First-principles data

* amorphous In-Zn oxide (In:Zn = 5:1), In atom (bonded to 5 O; 3.83 Å from the defect) at an O vacancy (charge +2; the missing O was bonded to 4 In; nearest metals In at 2.1 Å, In at 2.4 Å, In at 2.6 Å, In at 3.1 Å and In at 3.1 Å): LAK on r2SCAN geometries (remark: such values missed their lab check, which had only other elements; a learned potential made the glass; the sign means little, as η is near 1) ¹¹⁵In quadrupolar coupling constant C_Q -199 MHz
* amorphous phase of In-Ga-Zn-O with 3:1:1 cation stoichiometry, In atom (bonded to 5 O; 2.51 Å from the defect) at interstitial H (charge +1; as a hydroxyl; nearest metals In at 2.5 Å, Ga at 2.6 Å, In at 2.7 Å, In at 2.7 Å and In at 2.7 Å): DFT (r2SCAN) (remark: such values missed their lab check, which had only other elements; a learned potential made the glass; the sign means little, as η is near 1) ¹¹⁵In quadrupolar coupling constant C_Q 210 MHz, η (EFG) 0.97